Calculated properties

| formula | space group | case | method | remark | result | experiment |
|---|---|---|---|---|---|---|
| Ti6AuGa5 | Immm | (001) surface, 17.7 Å film | PBEsol | - | surface energy 1.71 J/m2 | - |
| LaRu2Sb2 | - | (101) film, about 8 Å thick (on the ordered crystal's own axes), with P for the outermost Sb | HSE06 | - | computed band gap 0.00 eV | - |
| Hg4Sn2SiGeAs8 | Amm2 | - | BEEF-vdW | - | density of states within about 0.4 eV of the Fermi level 0.203 states/eV per atom | - |
| La2Rh3Zn | R-3m | H_{i}^{×} defect, supercell size: 24 atoms, reference: pure elements | r2SCAN+rVV10+SOC | doubtful: it includes the strain energy of another functional's geometry | defect formation energy -0.25 eV | - |
| SrZn11 | I4_1/amd | Hg_{Zn} defect (site 1 of 3), 1 out of 22 | r2SCAN | - | substitution energy 0.19 eV | - |
| Cd6SSe2Te3 | Pmm2 | As substituting for Se, 1 in 4 | r2SCAN+rVV10 | doubtful: the moment doesn't fit the electron count, so bands are partly filled on this k-mesh | net spin moment of the cell 0.556 μB; largest spin moment on one atom 0.178 μB | - |
| Ta2Co6B | Fm-3m | (111) surface, 8.5 Å film | PBEsol | - | work function 5.23 eV | - |
| HfSSe | C2/c | two-dimensional structure, number of layers: 1 | HSE12s | - | computed band gap 1.62 eV | - |
| HfZrNb4Al8 | P4/mmm | - | SevenNet-0 (machine-learned potential) | - | bulk modulus 124 GPa | - |
| rhombohedral As2Te3 | - | two-dimensional structure, 2L | MS2 | - | computed band gap 0.46 eV | bulk As2Te3 (amorphous): optical gap = 0.87 eV |
| NaAlSnPbO6 | R3 | - | PBEsol | doubtful | mean electronic relative permittivity 5.365; long-wavelength refractive index (mean over directions) 2.316 | - |
| Nb2NiAl3 | P6_3/mmc | - | HSE06 | doubtful: the average over energy may be far from the value at the Fermi level itself, and can even change the other way | density of states within about 0.4 eV of the Fermi level 0.315 states/eV per atom | - |
| Mg3Y3IrPt2 | P-62m | - | MACE-MPA-0 (machine-learned potential) | - | volume 21.3 Å³/atom | - |
| AgZnVO4 | I-4 | (1 0 0) slab, slab thickness = 10.1 Å | PBEsol | - | computed band gap 2.03 eV | - |
| MgLa2GeO6 | R-3 | Ga_{Ge} defect, 1 out of 7 | r2SCAN | - | lattice constant a 5.533 Å; lattice constant c 13.34 Å; mean distance from the doped site to its 6 nearest neighbours 1.964 Å; change in volume per atom 0.475 % | - |
| Zr3N4 | R-3m | (11-20) surface, 5.1 Å film | HISS | doubtful: it includes the strain energy of another functional's geometry | surface energy 2.54 J/m2 | - |
| YCr6Ge6 | P6/mmm | (10-11) surface, 11.6 Å film | r2SCAN | - | work function 4.64 eV | - |
| CrPt6Ni | P4/mmm | Va_{Pt}^{×} defect (next to 4 Ni and 8 Pt), periodic cell with 32 atoms | r2SCAN | doubtful: the cells may be in different spin or electronic states, so their differences needn't come from the stated change | density of states within about 0.4 eV of the Fermi level 1.113 states/eV per atom; spin polarisation near the Fermi level 10.31 % | - |
| tetragonal SrTiO3 | I4/mcm | Y substituting for Sr, 1 in 8 | r2SCAN | doubtful | net spin moment of the cell 0.407 μB; largest spin moment on one atom 0.043 μB | - |
| Hf6NO | R-3 | (11-20) slab, slab thickness = 11.0 Å | r2SCAN+D3(BJ) | doubtful: it includes the strain energy of another functional's geometry | surface energy 2.95 J/m2 | - |
| Cd7ZnS8 | Imm2 | neutral S vacancy (next to 5 Cd and 1 Zn), 32-atom cell, from the pure elements | r2SCAN | - | defect formation energy 2.31 eV | - |
| Y4AsTe3 | I4/mmm | (100) surface, 9.0 Å film | r2SCAN+SOC | doubtful: it includes the strain energy of another functional's geometry | surface energy 0.46 J/m2 | - |
| La2PdAl6 | P-3m1 | - | HISS | - | density of states within about 0.2 eV of the Fermi level 0.452 states/eV per atom | - |
| Sc3ZnN2 | P6_3/mmc | In_{Zn} defect, 1 out of 8 | r2SCAN | - | lattice constant a 3.197 Å; lattice constant c 19.55 Å; mean distance from the doped site to its 12 nearest neighbours 3.128 Å; change in volume per atom 0.843 % | - |
| Hf3Pt2Ag3 | P-62m | - | AM05 | doubtful: it includes the strain energy of another functional's geometry | energy of formation -0.53 eV/atom | - |
| In3AlN3P | P3m1 | N_{i}^{×} defect, periodic cell with 32 atoms | PBEsol | - | density of states within about 0.4 eV of the Fermi level 0.122 states/eV per atom | - |
| ZrNbMn4 | P-3m1 | (10-10) slab, slab thickness = 8.3 Å | PET-OMat-S (machine-learned potential) | - | surface energy 2.37 J/m2 | - |
| NaBeP | P6_3/mmc | - | r2SCAN | - | lattice constant a 3.678 Å; lattice constant c 8.736 Å | - |
| K2Cr2O7 | C2/c | neutral O vacancy (site 4 of 4), 44-atom cell | TM | doubtful: the run may have ended in a false, metastable or unconverged electronic or spin state | computed widest gap near the Fermi level 1.528 eV; computed gap between filled and empty levels 1.243 eV | - |
| Fe2AgAl3 | P4/mmm | (1 1 0) slab, slab thickness = 8.1 Å | HSE06 | doubtful | spin polarisation near the Fermi level 6.26 % | - |
| YSc3C2S2 | P3m1 | Va_{S}^{×} defect (next to 6 Sc), supercell size: 32 atoms, reference: pure elements | PBEsol | - | defect formation energy 4.11 eV | - |
| HfZrTi2N4 | R-3m | Zr_{Ti}^{×} defect, supercell size: 32 atoms, reference: pure elements | HSE06 | doubtful: it includes the strain energy of another functional's geometry | defect formation energy -0.01 eV | - |